Calculated properties

Crystal  Space group  Method  Result
Cu5PdY6  Cmmm, orthorhombic  DFT-r2SCAN  ħω_p 4.45 eV; rms Fermi velocity ⟨v_F²⟩^(1/2) 5.26 ×10⁵ m/s; ρλ 13.8 ×10⁻¹⁶ Ω m²; min. plasma freq. 4.34 eV; ħω_p (max) 4.63 eV; resistivity × MFP along the best axis 12.7 ×10⁻¹⁶ Ω m²
Rb2SnBi  Pbcm  r2SCAN+rVV10  average atomic basin volume of rubidium from Bader analysis 31.1 Å^3; average atomic basin volume of tin from Bader analysis 42.9 Å^3; average atomic basin volume of bismuth from Bader analysis 54.0 Å^3
Mg2FeO3  P-1  r2SCAN+U  electron effective mass for density of states calculations 1.3 m₀; Nc at 300 K 3.6e+19 per cm³; energy of the next same-spin conduction band above the lowest conduction band 0.16 eV; mh* 9.0 m₀; density of states effective mass of holes 10 m₀; effective density of states at the valence band edge at 300 K 8.1e+20 per cm³
Ag2NiPO4  Pmn21  r2SCAN+U  maximum spin moment within an atomic sphere 1.64 Bohr magnetons; energy difference E_non-AM − EAM between the most stable non-altermagnetic and altermagnetic orders -6.9 meV per magnetic atom
InIr4Sr2Sb3  P-4m2, tetragonal  DFT-r2SCAN  average atomic basin volume of strontium from Bader analysis 18.1 Å^3; average atomic basin volume of iridium from Bader analysis 25.0 Å^3; average atomic basin volume of indium from Bader analysis 18.0 Å^3; average atomic basin volume of antimony from Bader analysis 21.6 Å^3
KLa2OsO6  P21/c  DFT-r2SCAN  hole effective mass along [010] 7.4 m₀; c-axis hole effective mass 11 m₀
matlockite-type CaHBr  -  r2SCAN+rVV10  mn* parallel to the (001) plane 0.55 m₀; electron mass parallel to the c-axis 2.7 m₀
PtNi3La2Si4  P-4m2, tetragonal  DFT-r2SCAN  CIELAB lightness 73; CIE 1976 a* coordinate -3; colour coordinate b* 4; CIELAB chroma C* 4